r2SCAN meta-GGA gives a neutral Pt vacancy in fluorite-type PtAl2 in Fm-3m (Pt-rich) a formation energy of the unrelaxed defect of 4.08 eV and a change in net magnetisation of 0.0 μ_B.
r2SCAN+rVV10 with HSE06 band edges gives a Sb atom occupying a Sn lattice site (Sb_Sn) in wurtzite-stannite Ag2HgSnSe4 (growth conditions most conducive to defect formation) (remark: further charges may be stable) a defect formation energy at the valence band maximum (q = +1) of 0.17 eV and a defect formation energy at the valence band maximum (q = -1) of 1.46 eV.